DFT results

reaction Ru(dmbd)(CO)3* → Ru(CH3C(CH)C(CH2)CH3)(CO)3* + H* on Ru(0001) precovered with 5.0 O per nm², 1.59 nm² cell, dmbd: 2,3-dimethylbutadiene
functional: r²SCAN+rVV10//rev-vdW-DF2
remark: the same calculation in rev-vdW-DF2 missed its lab check on clean surfaces' barriers; it binds differently on the clean surface
ΔΔE_TS (covered − clean, each vs. gas phase): 1.66 eV